First-principles data

compound; symmetry; system; method; remark; result
α-quartz germanium(IV) oxide; P3121; fluorine dopant on an oxygen site, spin magnetic moments of 1 and 0 μB in charge states 0 and -1, respectively, metastable in charge state 0; HSE; "one charge is never the lowest (negative U); it has rearranged away from the named sites"; "ΔQ in the one-dimensional configuration coordinate diagram (0/-1) 10.52 amu^½ Å; largest single-atom relaxation between charge states 0 and -1 0.94 Å"
theta-aluminum(III) oxide; C2/m; vacancy on the aluminum sublattice, at the Al site with 4 O neighbors (average distance 1.77 Å), spin moment 3 μB in the +2 charge state and 2 μB in the +1 charge state; DD-r²SCAN; "the same atoms are lower as another defect; the spin is unsure"; "ΔQ in the one-dimensional configuration coordinate diagram (+2/+1) 1.93 amu^½ Å; largest single-atom relaxation between charge states +2 and +1 0.18 Å"
m-hafnium(IV) oxide; -; iron interstitial, overall spin moment 3 μB when the defect charge is +3, 4 μB when it is +2; HSE; -; "ΔQ in the one-dimensional configuration coordinate diagram (+3/+2) 2.10 amu^½ Å; largest single-atom relaxation between charge states +3 and +2 0.14 Å"
rock-salt magnesium monoxide; -; cobalt dopant on a magnesium site, overall spin moment 3 μB when the defect charge is 0, 2 μB when it is -1; HISS; -; "ΔQ in the one-dimensional configuration coordinate diagram (0/-1) 1.15 amu^½ Å; largest single-atom relaxation between charge states 0 and -1 0.09 Å"
diamond cubic elemental silicon; Fd-3m; germanium–carbon complex (Ge_{Si}–C_{i}), overall spin moment 1 μB when the defect charge is +1, 0 μB when it is 0; r²SCAN; -; "ΔQ in the one-dimensional configuration coordinate diagram (+1/0) 0.82 amu^½ Å; largest single-atom relaxation between charge states +1 and 0 0.07 Å"
sinoite (disilicon dinitride oxide); -; nitrogen-on-oxygen antisite, overall spin moment 1 μB when the defect charge is 0, 0 μB when it is -1; r²SCAN; -; "ΔQ in the one-dimensional configuration coordinate diagram (0/-1) 1.61 amu^½ Å; largest single-atom relaxation between charge states 0 and -1 0.28 Å"
monoclinic ZrO2; P21/c; Au on Zr's site, net spin 1 μB at charge +2 and 0 μB at charge +1, in a metastable form at charge +1; HSE; -; "ΔQ in the one-dimensional configuration coordinate diagram (+2/+1) 2.40 amu^½ Å; largest single-atom relaxation between charge states +2 and +1 0.13 Å"
near-interface V_Si at SiO2/relaxed Si0.75Ge0.25(001); -; Si0.75Ge0.25 side of interface 1, d = 3.8 Å, NN = 1 Ge + 3 Si; HSE; "one site in one model; one charge is only metastable; includes a wider rearrangement of the stack; the carrier is trapped on other atoms nearby; its rebonding leaves an atom further out short of a bond; the defect moves or rebonds away from this site; this method missed its lab check; includes rebonding"; ΔQ = (Σ mi ΔR_i²)^½ between charge states 0 and -2 32.0 amu^½ Å
cubic Y2O3; Ia-3; Si on Y's site, on the Y site with 6 O neighbours at a mean 2.28 Å, net spin 0 μB at charge -1 and 1 μB at charge -2, in a metastable form at charge -2; DD-r²SCAN; it has rearranged away from the named sites; "ΔQ in the one-dimensional configuration coordinate diagram (-1/-2) 2.85 amu^½ Å; largest single-atom relaxation between charge states -1 and -2 0.15 Å"
wurtzite aluminium nitride; -; titanium–hydrogen complex (Ti_{Al}–H_{i}), spin magnetic moments of 0 and 1 μB in charge states +2 and +1, respectively, metastable in charge state +1; HISS; "one charge is never the lowest (negative U); the pair isn't bound at some charges"; "ΔQ in the one-dimensional configuration coordinate diagram (+2/+1) 1.13 amu^½ Å; largest single-atom relaxation between charge states +2 and +1 0.11 Å"
O vacancy near the interface of amorphous Al2O3 on one-layer WSe2; -; a-Al2O3 side, 2.1 Å from interface 1, site with 3 Al nearest neighbors; HSE06+D3(BJ); "one site in one model; not converged with the cell's size; a lower structure may be missing; this method missed its lab check; includes rebonding"; ΔQ = (Σ mi ΔR_i²)^½ between charge states +2 and 0 14.5 amu^½ Å
beta-trisilicon tetranitride; -; boron–carbon complex (B_{Si}–C_{Si}), overall spin moment 1 μB when the defect charge is -2, 0 μB when it is -3; HSE; the pair isn't bound at some charges; "ΔQ in the one-dimensional configuration coordinate diagram (-2/-3) 3.51 amu^½ Å; largest single-atom relaxation between charge states -2 and -3 0.76 Å"
BN; F-43m; vacancy of B, net spin 1 μB at charge -2 and 0 μB at charge -3; HSE; -; "ΔQ in the one-dimensional configuration coordinate diagram (-2/-3) 0.50 amu^½ Å; largest single-atom relaxation between charge states -2 and -3 0.06 Å"
monoclinic indium gallium zinc oxide (InGaZnO4); P2/m; magnesium–vacancy complex (Mg_{Zn}–V_{Zn}), cation-ordered cell, M = 1 μB at charge +1, M = 0 μB at charge 0; r²SCAN; "one charge is never the lowest (negative U); the spin is unsure"; "ΔQ in the one-dimensional configuration coordinate diagram (+1/0) 3.44 amu^½ Å; largest single-atom relaxation between charge states +1 and 0 0.31 Å"
anatase titanium(IV) oxide; -; copper dopant on a titanium site, overall spin moment 3 μB when the defect charge is 0, 2 μB when it is -1; DD-r²SCAN; the same atoms are lower as another defect; "ΔQ in the one-dimensional configuration coordinate diagram (0/-1) 2.44 amu^½ Å; largest single-atom relaxation between charge states 0 and -1 0.20 Å"
ordered Hf0.5Zr0.5O2; Pc; vacancy–vacancy complex (V_{O}–V_{Zr}), O site, CN = 2 Hf + 1 Zr, ⟨d⟩ = 2.11 Å, M = 0 μB (q = +2) and 1 μB (q = +1), metastable geometry for q = +2; HSE; "a lower electronic state was found; one charge would lose its carrier to a band"; "ΔQ in the one-dimensional configuration coordinate diagram (+2/+1) 5.21 amu^½ Å; largest single-atom relaxation between charge states +2 and +1 0.98 Å"
4H-carborundum; -; magnesium–hydrogen complex (Mg_{Si}–H_{i}), at a cubic (k) Si lattice site, total spin moment 1 μB in the 0 charge state and 0 μB in the -1 charge state; DD-r²SCAN; -; "ΔQ in the one-dimensional configuration coordinate diagram (0/-1) 0.82 amu^½ Å; largest single-atom relaxation between charge states 0 and -1 0.07 Å"
B4 zinc monoxide; -; phosphorus dopant on an oxygen site, overall spin moment 1 μB when the defect charge is +4, 0 μB when it is +3; DD-r²SCAN; "it has rearranged away from the named sites; one charge is never the lowest (negative U); the same atoms are lower as another defect; an unsure charge correction"; "ΔQ in the one-dimensional configuration coordinate diagram (+4/+3) 9.83 amu^½ Å; largest single-atom relaxation between charge states +4 and +3 1.04 Å"
cubic BAs; F-43m; Mn on B's site, net spin 4 μB at charge 0 and 5 μB at charge -1; DD-r²SCAN; -; "ΔQ in the one-dimensional configuration coordinate diagram (0/-1) 1.29 amu^½ Å; largest single-atom relaxation between charge states 0 and -1 0.06 Å"
interstitial O atom in the vicinity of the a-HfO2/a-InGaZn4O7 interface; -; a-HfO2 side, 2.4 Å from interface 1, nearest neighbors 3 Hf and 1 O (q = +2), 4 Hf (q = -2); HSE; "one site in one model; includes a wider rearrangement of the stack; the defect moves or rebonds away from this site; not converged with the cell's size; this method missed its lab check; includes rebonding"; ΔQ = (Σ mi ΔR_i²)^½ between charge states 0 and -2 24.2 amu^½ Å
zinc-blende gallium monoarsenide; -; tungsten interstitial, overall spin moment 3 μB when the defect charge is +3, 2 μB when it is +2; DD-r²SCAN; -; "ΔQ in the one-dimensional configuration coordinate diagram (+3/+2) 2.31 amu^½ Å; largest single-atom relaxation between charge states +3 and +2 0.11 Å"
rhombohedral LaAlO3; R-3c; Mg on Al's site, net spin 2 μB at charge +1 and 1 μB at charge 0; DD-r²SCAN; -; "ΔQ in the one-dimensional configuration coordinate diagram (+1/0) 2.77 amu^½ Å; largest single-atom relaxation between charge states +1 and 0 0.19 Å"
zinc-blende Si0.5Ge0.5; -; phosphorus–vacancy complex (P_{Si}–V_{Ge}), ordered compound, not a random alloy, M_tot(q = 0) = 1 μB, M_tot(q = -1) = 0 μB; HSE; the same atoms are lower as another defect; "ΔQ in the one-dimensional configuration coordinate diagram (0/-1) 5.65 amu^½ Å; largest single-atom relaxation between charge states 0 and -1 0.55 Å"
zinc-blende aluminium arsenide; F-43m; oxygen dopant on an arsenic site, overall spin moment 1 μB when the defect charge is 0, 0 μB when it is -1; DD-r²SCAN; -; "ΔQ in the one-dimensional configuration coordinate diagram (0/-1) 6.82 amu^½ Å; largest single-atom relaxation between charge states 0 and -1 0.73 Å"